corundum (alumina), Mg–Zn defect pair (Mg_Al–Zn_Al), charge +1, spin 3/2, about C1 symmetry, nucleus: O with 3 Al at 1.88 to 1.99 Å and 1 Zn at 2.07 Å, 4.72 Å from the atom with the most spin; r2SCAN on HSE06 geometries; ¹⁷O quadrupole coupling constant: -4.01 MHz; atomic spin population (Voronoi partitioning): 0.234 electrons